Calculated properties

[r2SCAN] IrMg2Sn2 [I41/amd, #141]: calculated density = 7.61 g/cc, decomposition energy ΔE_d (compound minus competing phases) = -19 meV per atom, energy of cohesion = 3.79 eV/atom, N(E_F) = 0.34 per eV per atom
[r2SCAN] InNaO6Ti2 [Pmc21, #26]: ΔH_f = -2.8 eV/atom
[r2SCAN] BeC4N4Se4Zn [I-4, #82]: electronic part of the relative permittivity (ε_el) = 3.43, lowest zone-center optical phonon frequency = 53 1/cm, ω_max(Γ) with LO–TO splitting = 2234 1/cm
[r²SCAN, averaged at 300 K] magnesium germanium nitride [Pmc21, #26]: direction-averaged hole mass = 1.53 m_0